Crystal; Symmetry; Case; Method; Remark; Result
Cu2ZnSnS4; I-4; -4.5% uniaxial strain along [001], other dimensions held; DFT (r2SCAN); -; calculated bandgap 0.6 eV
CaGaPtY; Amm2; -; hybrid DFT (HSE06); without LO-TO splitting; highest Γ-point phonon frequency 207 1/cm
ordered Ta0.4Nb0.6; Fmmm; -; MACE-MPA-0 (machine-learned potential); -; bulk modulus B 177 GPa
CeCl2H; P6_3/mmc; -; LDA+U+SOC; doubtful: the run may have ended in a false, metastable or unconverged electronic or spin state; magnetic moment per atom 0.0 μ_B/atom
ordered Ba0.25Sr0.75Sn0.25Ge0.75; Pmm2; -; DFT (r2SCAN); -; E_f -0.7 eV/atom
SnPt2S4Se2; P3m1; +3% uniaxial strain along [1-100], other dimensions held; rVV10; without LO-TO splitting; highest Γ-point phonon frequency 303 1/cm
quaternary Heusler CoMnNiSn; -; -; DFT (r2SCAN); -; "a 6.038 Å; ρ 8.791 g/cc; mean distance to the closest neighbouring atom 2.614 Å"
SnGe5SiC; Pm; -; DFT (PBEsol); -; "ρ 5.282 g/cc; mean distance to the closest neighbouring atom 2.221 Å; a 6.690 Å; b lattice parameter 3.876 Å; length of lattice vector c 6.728 Å; angle β between the conventional lattice vectors a and c 109.9 deg"
GaNiRhZr; F-43m; -; MACE-MPA-0 (machine-learned potential); without LO-TO splitting; highest Γ-point phonon frequency 198 1/cm
Nb2TaW5; I4/mmm; -; DFT (PBEsol); -; "elastic constant C33 448.9 GPa; elastic constant C44 99.99 GPa; isotropic Poisson ratio (VRH) 0.319; longitudinal wave speed cL in a polycrystal 5.068 km s⁻¹; vt (polycrystal) 2.615 km s⁻¹; elastic Debye temperature θD 344.0 K"
ordered Cs1.5Na0.5WO4; P-3m1; -; PET-OMAD-S (machine-learned potential); -; bulk modulus B 25 GPa
ordered Mg0.5Hg0.25Zn0.25Te; P-4m2; -; optB88-vdW; -; atomic volume 33 Å³/atom
MgOSc3; Pm-3m; lattice fixed to that of Sc3ZnO; hybrid DFT (HSE06); -; density of states within about 0.2 eV of the Fermi energy 0.380 states/eV per atom
ordered In0.5Ga0.5S0.5Te0.5; P-3m1; (0001) biaxial strain, ε = -1%; r²SCAN+D3(BJ); -; lowest zone-center optical phonon frequency (negative if imaginary) 19.27 1/cm
CoInSc2; P4/mmm; (100) biaxial strain, ε = -1%; hybrid DFT (HSE06); -; magnetic moment per atom 0.3 μ_B/atom
MgAl2Si2; P-3m1; -; DFT (PBEsol); -; electron-phonon resistivity at 300 K 46 uOhm cm
Ga2N; P63mc; -; HSE12; -; atomic volume 12 Å³/atom
AuCu3Nb4V2; Amm2; -; MGGAC; -; density of states within about 0.4 eV of the Fermi energy 0.650 states/eV per atom
Ag2BaSi2; I4/mmm; (110) biaxial strain, ε = +1%; DFT (r2SCAN); -; "density of states within about 0.2 eV of the Fermi energy 0.350 states/eV per atom; strain energy per atom 1.730 meV atom⁻¹; average in-plane stress (tensile positive) 1.277 GPa"
Ga2Se2Te; R-3m; (0001) biaxial strain, ε = -0.5%; hybrid DFT (HSE06); -; calculated bandgap 0.0 eV
ZrNiSi2; P4/nmm; -; DFT (PBEsol); without LO-TO splitting; highest Γ-point phonon frequency 388 1/cm
AgF6NaPt; P312; -; DFT-LDA; -; atomic volume 14 Å³/atom
CoFeSiTa; F-43m; -; DFT (r2SCAN); without LO-TO splitting; highest Γ-point phonon frequency 294 1/cm
AgTiZr; I4mm; -; PET-OMat-S (machine-learned potential); -; atomic volume 19 Å³/atom